DFT results

1. P42/nmc tetragonal Hf$_{0.5}$Zr$_{0.5}$O$_{2}$, Sr on 3.12% of cation sites, compensating O vacancies on 1.56% of O sites, clamped to the polar phase's (111) plane at 0% biaxial strain, in its own lowest orientation, one quasi-random Zr16Hf15SrO63 cell: r2SCAN+rVV10 (remark: not checked against measurements) calculated energy gap (counting any defect levels) 4.55 eV
2. t-ZrO$_{2}$ (space group P42/nmc) co-doped with 6.25% Y and 6.25% Sc on cation sites plus 3.12% compensating V_O per O site, stress-free, one quasi-random Zr28Y2Sc2O62 cell: HSE06 hybrid DFT (remark: not checked against measurements; the tetragonal cell is distorted, and is tetragonal only on average) calculated energy gap (counting any defect levels) 5.52 eV
3. P21/c Hf$_{0.5}$Zr$_{0.5}$O$_{2}$ with 12.5% of the cations replaced by B, charge-balanced by O vacancies at 3.12% site concentration, stress-free, one quasi-random Hf14Zr14B4O62 cell: r2SCAN+rVV10 (remark: not checked against measurements) calculated energy gap (counting any defect levels) 4.23 eV
4. Al/Nb co-doped tetragonal HfO$_{2}$ (P42/nmc) with 6.25% Al and 6.25% Nb on the cation sites, clamped to the polar phase's (001) plane at 0% biaxial strain, in its own lowest orientation, one quasi-random Hf28Al2Nb2O64 cell: HSE06 on r2SCAN+rVV10 geometries (remark: not checked against measurements; the tetragonal cell is distorted, and is tetragonal only on average) calculated energy gap (counting any defect levels) 4.75 eV
5. Pca2_1 HfO$_{2}$:Sc with 6.25% Sc on the cation sublattice and 1.56% compensating plus 3.12% uncompensated V_O on the O sublattice, stress-free, one quasi-random Hf30Sc2O61 cell: HSE06 hybrid DFT (remark: not checked against measurements) calculated energy gap (counting any defect levels) 2.25 eV
6. anatase polymorph of TiO$_{2}$ with 1 Zn and 2 Ta incorporated substitutionally at Ti sites for every 8 formula units, lowest arrangement found, stress-free, space group Cm: DD-PBE0 on r2SCAN+rVV10 geometries (remark: not checked against measurements) calculated energy gap 3.64 eV
7. antipolar orthorhombic (Pbca) HfO$_{2}$ where Sn occupies 3.12% of the cation sites and uncompensated vacancies occupy 3.12% of the O sites, stress-free, one quasi-random Hf31SnO62 cell: HSE06 on r2SCAN+rVV10 geometries (remark: not checked against measurements) calculated energy gap (counting any defect levels) 2.45 eV
8. wurtzite ZnO with Cd on 41.7% of the cation sites, stress-free, one quasi-random Zn28Cd20O48 cell, lowest unconstrained path found for polarization reversal in 48 formula units: HSE06 on r2SCAN+rVV10 geometries calculated energy gap (at the transition state) 1.77 eV
9. polar o-ZrO$_{2}$ with 3.12% of the cations replaced by Sr and 1.56% of the O sites left vacant as compensation, (111) film at +2% biaxial strain, one quasi-random Zr31SrO63 cell, uniform polarization reversal with the polar and spacer layers swapping roles: HSE06 on r2SCAN+rVV10 geometries calculated energy gap (at the transition state) 5.28 eV
10. antipolar o-Hf$_{0.5}$Zr$_{0.5}$O$_{2}$ (Pbca) with 6.25% Y cation substitution compensated by 1.56% vacancies on the O sublattice, clamped to the polar phase's (111) plane at -3% biaxial strain, in its own lowest orientation, one quasi-random Hf15Zr15Y2O63 cell: HSE06 on r2SCAN+rVV10 geometries (remark: not checked against measurements) calculated energy gap (counting any defect levels) 4.86 eV
11. HfO$_{2}$:(In,Ta) in the polar Pca2₁ phase, on 12.5% and 12.5% of cation sites respectively, stress-free, one quasi-random Hf24In4Ta4O64 cell, uniform polarization reversal with oxygen crossing the cation planes, through Pbcm: HSE06 on r2SCAN+rVV10 geometries calculated energy gap (at the transition state) 5.15 eV
12. rutile TiO2 with 2 Al for Ti and 1 O vacancy in 16 formula units, lowest arrangement found, (101) film clamped to the lattice of SnO2, space group P1: HSE06 on r2SCAN+rVV10 geometries (remark: not checked against measurements; the rutile cell can't hold a distortion that may lower it; for one orientation of the dopants) calculated energy gap 3.71 eV
13. Ti-site co-substituted SrTiO$_{3}$ perovskite (1 Y + 1 Ta, 4-f.u. cell), lowest arrangement found, stress-free, space group P1: HSE06 on r2SCAN+rVV10 geometries (remark: not checked against measurements) calculated energy gap 4.31 eV
14. antiparallel PtSe$_{2}$/SnS$_{2}$ heterobilayer with AbC AcB stacking (PtSe$_{2}$ on top), sites lettered from the bottom, anions in capitals, strained to a common lattice: HSE06 on r2SCAN+rVV10 geometries (remark: not checked against measurements) calculated energy gap 1.11 eV
15. bulk o-ZrO$_{2}$ (space group Pca2_1), stress-free: HSE06 on r2SCAN+rVV10 geometries (remark: not checked against measurements) calculated energy gap 5.53 eV
16. wurtzite ZnO doped with 33.3% Mg on the cation sites, (0001) film at +1% biaxial strain, one quasi-random Zn32Mg16O48 cell: HSE06 on r2SCAN+rVV10 geometries (remark: this method missed its lab check) calculated energy gap (counting any defect levels) 3.32 eV
17. polar orthorhombic (Pca21) Hf0.5Zr0.5O2 with Zn on 6.25% of the cation sites and compensating vacancies on 3.12% of the O sites, stress-free, one quasi-random Hf15Zr15Zn2O62 cell: HSE06 hybrid DFT (remark: not checked against measurements) calculated energy gap (counting any defect levels) 5.25 eV
18. (Mg, Mo) co-doped monoclinic ZrO$_{2}$ (P21/c) with 3.12% Mg and 3.12% Mo on the cation sites, stress-free, one quasi-random Zr30MgMoO64 cell: r2SCAN meta-GGA (remark: not checked against measurements) calculated energy gap (counting any defect levels) 2.04 eV
19. Hf$_{0.5}$Zr$_{0.5}$O$_{2}$ in the monoclinic P21/c structure, Y content 6.25% of cation sites, oxygen-vacancy content 1.56% compensating and 1.56% uncompensated, per oxygen site, stress-free, one quasi-random Hf15Zr15Y2O62 cell: r2SCAN+rVV10 (remark: not checked against measurements; a structure wasn't relaxed in its final electronic state) calculated energy gap (counting any defect levels) 1.24 eV
20. vacancy-compensated HfO$_{2}$:Al (space group Pca21, 12.5 at.% Al on a cation basis, 3.12% of O sites empty, dopants filling neighboring cation planes ⊥ c in turn), stress-free, Hf28Al4O62 cell: HSE06 hybrid DFT (remark: not checked against measurements) calculated energy gap (counting any defect levels) 5.60 eV
21. ZnO in the flat-layer P6_3/mmc-type hexagonal structure (planarity imposed), with Li on 4.17% and In on 4.17% of cation sites, stress-free, one quasi-random Zn44Li2In2O48 cell: HSE06 on r2SCAN+rVV10 geometries (remark: this method missed its lab check) calculated energy gap (counting any defect levels) 2.49 eV
22. wurtzite ZnO doped with 50% Mg on the cation sites, (0001) film at 0% biaxial strain, one quasi-random Zn24Mg24O48 cell, uniform polarization reversal through the layered hexagonal structure: HSE06 on r2SCAN+rVV10 geometries calculated energy gap (at the transition state) 4.08 eV
23. wurtzite Al0.75Sc0.25N with Ga on 8.33% of the cation sites, (0001) film at -3% biaxial strain, one quasi-random Al32Sc12Ga4N48 cell: HSE06 on r2SCAN+rVV10 geometries (remark: this method missed its lab check) calculated energy gap (counting any defect levels) 4.94 eV
24. antipolar o-Hf$_{0.5}$Zr$_{0.5}$O$_{2}$ (Pbca) with 6.25% Al cation substitution compensated by 1.56% vacancies on the O sublattice, clamped to the polar phase's (001) plane at 0% biaxial strain, in its own lowest orientation, one quasi-random Hf15Zr15Al2O63 cell: r2SCAN+rVV10 (remark: not checked against measurements) calculated energy gap (counting any defect levels) 4.17 eV
25. polar orthorhombic (Pca21) HfO2 with Ni on 6.25% of the cation sites and compensating vacancies on 3.12% of the O sites, stress-free, one quasi-random Hf30Ni2O62 cell, uniform polarization reversal with oxygen crossing the cation planes, through Pbcm: HSE06 on r2SCAN+rVV10 geometries calculated energy gap (at the transition state) 4.21 eV
26. wurtzite AlN co-doped with Li (12.5% of cation sites) and Hf (25% of cation sites), stress-free, one quasi-random Al30Hf12Li6N48 cell: GGA-PBEsol (remark: the same calculation in HSE06 missed its lab check) calculated energy gap (counting any defect levels) 1.68 eV
27. bilayer of α-In2Se3-type In2S3 (fourfold side down) in AbBcA CaAbC stacking, sites lettered from the bottom, anions in capitals: rev-vdW-DF2 (remark: not checked against measurements; rough, as the gap is nearly or fully closed; a layer's own planes slip at some shifts, so it may keep its form only by symmetry) calculated energy gap 0.00 eV
28. nonpolar Pbcn phase of Hf$_{0.5}$Zr$_{0.5}$O$_{2}$ with 6.25% cation-site Gd and 3.12% anion-site F substitution, stress-free, one quasi-random Hf15Zr15Gd2O62F2 cell: r2SCAN+rVV10 (remark: not checked against measurements; 4f levels left out) calculated energy gap (counting any defect levels) 5.11 eV
29. anatase modification of TiO$_{2}$, (001) film at +2% biaxial strain, space group I41/amd: HSE06 on r2SCAN+rVV10 geometries (remark: not checked against measurements) calculated energy gap 3.50 eV
30. SrTiO$_{3}$ (perovskite, 8 f.u. cell, 2 La in place of Sr, 2 Ga in place of Ti), one quasi-random cell, stress-free, space group Amm2: DD-PBE0 on r2SCAN+rVV10 geometries (remark: not checked against measurements; its symmetry isn't settled) calculated energy gap 3.58 eV
31. wurtzite AlN doped with 25% Y on the cation sites, stress-free, one quasi-random Al36Y12N48 cell: HSE06 hybrid DFT (remark: this method missed its lab check) calculated energy gap (counting any defect levels) 4.17 eV
32. polar orthorhombic (Pca21) HfO2 with N on 3.12% of the anion sites and F on 3.12% of the anion sites, stress-free, Hf32O60N2F2 cell: r2SCAN+rVV10 (remark: not checked against measurements) calculated energy gap (counting any defect levels) 4.61 eV